First-principles data

Mg₅Pd₆Sn (001) surface (space group P2/m, #10), slab thickness = 6.6 Å; PBEsol; DOS within ~0.2 eV of EF 0.460 states/eV per atom
TiCuB (001) surface (space group Cmcm, #63), slab thickness = 4.5 Å; PBEsol; DOS within ~0.2 eV of EF 0.611 states/eV per atom
La₃IrNi₂Zn₃ (10-10) surface (space group P-62m, #189), slab thickness = 6.2 Å; PBEsol; DOS within ~0.2 eV of EF 0.729 states/eV per atom
AuIn₈Bi₂, (100)-oriented film, thickness t ≈ 8 Å (ordered-cell indices); r²SCAN (remark: doubtful); DOS within ~0.2 eV of EF 0.509 states/eV per atom
Co6GaAl5 (space group Cmmm), (010) surface, 12.0 Å film; PBEsol; DOS within ~0.2 eV of EF 0.539 states/eV per atom
Mo₂Ge₃ (space group C2/m, #12); BEEF-vdW; DOS within ~0.2 eV of EF 0.557 states/eV per atom
TiW₂ (space group I4/mmm, #139); HSE06; DOS within ~0.2 eV of EF 0.816 states/eV per atom; mean magnitude of the group velocity on the Fermi surface 4.914 10⁵ m/s
Fe₂Pt₃ (010) surface (space group Fdd2, #43), slab thickness = 6.5 Å; MS-PBEl; DOS within ~0.2 eV of EF 0.696 states/eV per atom; spin polarization near the Fermi level -32.52 %; largest local spin magnetic moment μ_spin 3.313 Bohr magnetons
ZrTiPd (space group P4/mmm, #123); r²SCAN; DOS within ~0.2 eV of EF 0.699 states/eV per atom
Ti₆CN₂ (001) surface (space group P4₂/mnm, #136), slab thickness = 9.1 Å; HSE06; DOS within ~0.2 eV of EF 0.489 states/eV per atom
MgTi4Rh5 (space group P4/mmm); optB88-vdW; DOS within ~0.2 eV of EF 0.991 states/eV per atom
CrRu₅Al₄ (110) surface (space group P4/mmm, #123), slab thickness = 6.3 Å; r²SCAN (remark: doubtful); DOS within ~0.2 eV of EF 0.918 states/eV per atom; spin polarization near the Fermi level 30.99 %; largest local spin magnetic moment μ_spin 2.840 Bohr magnetons
Y₂RhAl₄Ge₂ (100) surface (space group I4/mmm, #139), slab thickness = 8.3 Å; N12; DOS within ~0.2 eV of EF 0.524 states/eV per atom
Zr₅Te₄ (001) surface (space group I4/m, #87), slab thickness = 7.6 Å; HSE06; DOS within ~0.2 eV of EF 0.667 states/eV per atom
PdF4 (space group Cmce); r2SCAN+D3(BJ); DOS within ~0.2 eV of EF 0.424 states/eV per atom
Sc3Se, (001) film, about 8 Å thick, with In for the outermost Sc; mBEEF; DOS within ~0.2 eV of EF 0.685 states/eV per atom
V4W5 (space group C2/m); PBEsol; DOS within ~0.2 eV of EF 0.666 states/eV per atom
TaW4Mo (space group P21/m), (001) surface, 15.5 Å film; r²SCAN; DOS within ~0.2 eV of EF 0.490 states/eV per atom
Hf2CoSn (space group P21/m), (010) surface, 7.2 Å film; PBEsol; DOS within ~0.2 eV of EF 0.760 states/eV per atom
Sr2Mg6Sn3 (space group P-62m), (10-10) surface, 7.5 Å film; r²SCAN (remark: doubtful); DOS within ~0.2 eV of EF 0.310 states/eV per atom
ScIrGa2 (space group Cmcm), (110) surface, 3.8 Å film; r²SCAN (remark: doubtful); DOS within ~0.2 eV of EF 0.481 states/eV per atom
MgAuZn2 (space group I4/mmm), (100) surface, 6.0 Å film; HISS+SOC (remark: doubtful); DOS within ~0.2 eV of EF 0.333 states/eV per atom
TiV6Mo5 (space group Cmmm), (010) surface, 12.9 Å film; PBEsol; DOS within ~0.2 eV of EF 1.131 states/eV per atom
CoCr2Te4 (space group C2/m), (110) surface, 11.2 Å film; HSE06; DOS within ~0.2 eV of EF 0.287 states/eV per atom; spin polarization near the Fermi level 42.26 %; largest local spin magnetic moment μ_spin 3.660 Bohr magnetons